compound & space group & case & theory & remark & result \\
\hline
N on O's site in amorphous InGaZnO4 (cooled at 270 K/ps) & - & at an O site originally bonded to Ga at 1.87 Å, Ga at 1.92 Å, In at 2.18 Å, Zn at 2.22 Å & HSE06 (relaxed in HSE06) & a learned potential made the glass; not checked against measurements, and a related check on crystals missed; one site in one model; may include the glass's own relaxation; includes a lasting rearrangement of the glass & E$_{CBM}$ - E(+1/0) 0.59 eV; E(+1/−1) - E$_{VBM}$ 1.60 eV; E(+1/0) - E$_{VBM}$ 1.79 eV \\
O-site F dopant in amorphous InGaZnO (In/Ga/Zn = 1/3/2) & - & at the position of a host O atom formerly bound to Ga (1.85 Å), Ga (1.87 Å) and Ga (1.89 Å) & DD-PBE0 & a learned potential made the glass; not checked against measurements; one site in one model; one of its charges may have a lower form; the ion has left its site, so it's more like an interstitial near a neutral vacancy & E$_{CBM}$ - E(+1/−1) 0.23 eV \\
O interstitial in 1:2:1 (In:Ga:Zn) amorphous In-Ga-Zn oxide & - & at a site where it rests at charge 0 as a peroxide ion, with O bonded to In at 2.11 Å, In at 2.21 Å, and O bonded to Zn at 2.03 Å, Zn at 2.21 Å, In at 2.25 Å & HSE06 (relaxed in HSE06) & a learned potential made the glass; not checked against measurements, and a related check on crystals missed; the RPA puts such levels lower in energy; one site in one model & E$_{CBM}$ - E(0/−2) 0.80 eV \\
self-trapped holes (a peroxide at charge +2) in amorphous Ga-Zn oxide (Ga:Zn = 1:1) & - & localized within a few Å of an O site at the valence band maximum, originally coordinated by one Ga (1.85 Å) and two Zn (1.92, 2.04 Å) & r2SCAN & a learned potential made the glass; not checked against measurements, and a related check on crystals missed; a single hole may be bound too weakly; one site in one model; a lower form of another sort isn't counted; the holes would rather be in the valence band & E$_{CBM}$ - E(+1/0) 1.98 eV; E(+1/0) - E$_{VBM}$ -0.08 eV \\
O-site N dopant in amorphous InGaZnO (In/Ga/Zn = 2/2/1) & - & at an O position whose bonds measured 1.86 and 1.92 Å to Ga and 2.17 Å to In before the defect was introduced & HSE06 & a learned potential made the glass; not checked against measurements, and a related check on crystals missed; the RPA puts such levels lower in energy; one site in one model & E$_{CBM}$ - E(+1/−1) 0.92 eV \\
interstitial O in amorphous In-Zn-O with an In/Zn atomic ratio of 5/1 & - & where the defect of charge 0 is a peroxide species, each O coordinated to Zn and In, the first at 1.95 and 2.36 Å, the second at 2.12 and 2.15 Å, respectively & HSE06 (relaxed in HSE06) & a learned potential made the glass; not checked against measurements, and a related check on crystals missed; the RPA puts such levels lower in energy; one site in one model; includes a lasting rearrangement of the glass & E$_{CBM}$ - E(0/−2) 0.45 eV \\
an O vacancy in amorphous In-Ga-Zn oxide (In:Ga:Zn = 5:1:6) & - & mean over sites & HISS & a learned potential made the glass; not checked against measurements; leaves out sites that trap nothing, so probably too deep for the whole film; some of its traps are shallow in r2SCAN, and may ionise in a larger cell & E$_{CBM}$ - E(+2/0) 0.11 eV; (+2/0) level depth below E$_C$, both charge states fixed at one site 0.23 eV \\
sinoite (disilicon dinitride oxide) & - & Si-site Fe & DD-RSH-CAM & less sure for a partly filled d or f shell; a charge may not be stable; the carriers may be the host's own; the host's gap may be too wide; this method missed its lab check & E$_{CBM}$ - E(−2/−4) 0.10 eV \\
O-site F dopant in amorphous InGaZnO (In/Ga/Zn = 3/1/1) & - & at the position of a host O atom formerly bound to In (2.06 Å), In (2.06 Å) and In (2.17 Å) & r2SCAN & a learned potential made the glass; not checked against measurements; one site in one model; one of its charges may have a lower form; in a larger cell the conduction band may take its electrons; it settled at another place or with other bonds; includes a lasting rearrangement of the glass & E$_{CBM}$ - E(+1/−1) -0.74 eV \\
tetragonal BaTiO3 & P4mm & C on Ba's site & DD-RSH-CAM & the perfect host is probably unstable at 0 K & E$_{CBM}$ - E(+2/0) 0.35 eV \\
interstitial O in amorphous In-Zn oxide (In:Zn = 2:1) & - & at a site where it rests at charge 0 as a peroxide ion, with O bonded to In at 2.11 Å, In at 2.23 Å, and O bonded to Zn at 1.97 Å, In at 2.20 Å & HSE06 (relaxed in HSE06) & a learned potential made the glass; not checked against measurements, and a related check on crystals missed; the RPA puts such levels lower in energy; one site in one model; includes a lasting rearrangement of the glass & E$_{CBM}$ - E(0/−2) 0.78 eV \\
H interstitial in 3:1:2 (In:Si:Zn) amorphous In-Si-Zn oxide & - & mean of the values at the individual sites & HSE06 (relaxed in HSE06) & a learned potential made the glass; not checked against measurements; the RPA puts such levels lower in energy & charge transition level ε(+1/-1) below the CBM with the -1 state restricted to the hydride -0.77 eV \\
an O vacancy holding one H in amorphous In-W oxide (In:W = 14:1) & - & mean over sites & r2SCAN & a learned potential made the glass; not checked against measurements; the RPA puts such levels lower in energy; single trapped electrons weren't searched, and may be lower in hybrids; some of its traps are shallow in r2SCAN, and may ionise in a larger cell; leaves out sites that trap nothing; at some sites another trap is over 1 eV lower & E$_{CBM}$ - E(+1/−1) -1.35 eV; depth of the ε(+1/-1) transition level below the CBM, after any downhill hop at each charge -1.42 eV \\
interstitial O in amorphous Ga-Zn-O with an Ga/Zn atomic ratio of 5/1 & - & site whose relaxed geometry at charge 0 is a peroxide anion, cation neighbors Ga at 1.92 and 2.02 Å for one O, Zn at 1.99 Å and Ga at 2.05 Å for its partner & DD-PBE0 & a learned potential made the glass; not checked against measurements, and a related check on crystals missed; a single hole may be bound too weakly; one site in one model & E$_{CBM}$ - E(0/−1) 2.41 eV; E$_{CBM}$ - E(−1/−2) 2.55 eV; E(0/−1) - E$_{VBM}$ 2.30 eV; E(−1/−2) - E$_{VBM}$ 2.16 eV \\
oxygen vacancy in amorphous indium–zinc oxide (In:Zn atomic ratio 1:3) & - & mean of the values at the individual sites & HISS & a learned potential made the glass; not checked against measurements; leaves out sites that trap nothing, so probably too deep for the whole film; some of its traps are shallow in r2SCAN, and may ionise in a larger cell & E$_{CBM}$ - E(+2/0) -0.07 eV; depth of the ε(+2/0) transition level below the CBM, after any downhill hop at each charge -0.19 eV \\
interstitial H in amorphous In-Si-O with an In/Si atomic ratio of 5/1 & - & model 5 (155 atoms/cell) & HSE06 (relaxed in HSE06) & a learned potential made the glass; not checked against measurements; the RPA puts such levels lower in energy & (+1/-1) CTL below the CBM (minimum-energy site for each charge, hydridic H only at -1) -1.16 eV; E$_C$ − ε(+1/-1) with each charge state at its lowest-energy site -0.53 eV \\
O interstitial in 2:1:1 (In:Ga:Zn) amorphous In-Ga-Zn oxide & - & where, in charge state 0, a peroxide bond joins an O lying 2.01 Å from Ga and 2.18 Å from In to an O lying 2.20, 2.21 and 2.60 Å from three In atoms & HSE06 & a learned potential made the glass; not checked against measurements, and a related check on crystals missed; the RPA puts such levels lower in energy; one site in one model; includes a lasting rearrangement of the glass & E$_{CBM}$ - E(0/−2) 0.83 eV \\
substitutional Cl on the O site in amorphous Ga-Zn-O (Ga:Zn = 1:2) & - & at an O position whose bonds measured 1.86 and 1.88 Å to Ga and 1.96 Å to Zn before the defect was introduced & HISS & a learned potential made the glass; not checked against measurements; one site in one model; includes a lasting rearrangement of the glass & E$_{CBM}$ - E(+1/−1) -0.03 eV \\
single H substituting for one O in amorphous In–Sb oxide of composition In:Sb = 5:1 & - & mean of the values at the individual sites & r2SCAN & a learned potential made the glass; not checked against measurements; the RPA puts such levels lower in energy; some of its traps are shallow in r2SCAN, and may ionise in a larger cell & E$_{CBM}$ - E(+1/−1) -0.97 eV; depth of the ε(+1/-1) transition level below the CBM, after any downhill hop at each charge -1.27 eV \\
GeSi$_3$ & P$\bar{4}$m2 & interstitial C, ordered alloy & DD-RSH-CAM & a lower state may be missing; a charge may not be stable; this method missed its lab check & E$_{CBM}$ - E(0/−1) 0.01 eV \\
substitutional F on the O site in amorphous Ga-Zn-O (Ga:Zn = 2:1) & - & at an O position whose bonds measured 1.83 and 1.84 Å to Ga and 2.02 Å to Zn before the defect was introduced & DD-PBE0 & a learned potential made the glass; not checked against measurements; one site in one model & E$_{CBM}$ - E(+1/−1) -0.07 eV \\
O interstitial in 2:1:2 (In:Ga:Zn) amorphous In-Ga-Zn oxide & - & at a site where it rests at charge 0 as a peroxide ion, with O bonded to Ga at 1.93 Å, In at 2.32 Å, In at 2.50 Å, and O bonded to Ga at 1.99 Å, Zn at 2.05 Å & HSE06 (relaxed in HSE06) & a learned potential made the glass; not checked against measurements, and a related check on crystals missed; the RPA puts such levels lower in energy; one site in one model; includes a lasting rearrangement of the glass & E$_{CBM}$ - E(0/−2) 0.81 eV \\
hafnium on the boron site in freestanding monolayer h-BN & - & - & rev-vdW-DF2 & depends on the cell's size; the electrons may not be bound; the conduction band edge is a weakly bound state; such values missed their lab check & E$_{CBM}$ - E(0/−1) -0.35 eV \\
interstitial H in amorphous In-Sn-O with an In/Sn atomic ratio of 5/1 & - & sample mean & r2SCAN & a learned potential made the glass; not checked against measurements; the RPA puts such levels lower in energy; some of its traps are shallow in r2SCAN, and may ionise in a larger cell & E$_C$ − ε(+1/-1) with each charge state at its lowest-energy site -1.24 eV \\